Ge on Cu's site in amorphous Cu50Zr50, mean over sites / RPBE on r2SCAN geometries (remark: not checked against measurements; a learned potential made the glass; some hops end in hardly any well; only 2 sites gave a value; sites were chosen for an easy hop of the host's atom) / barrier to hop into a neighbouring Cu vacancy 0.22 eV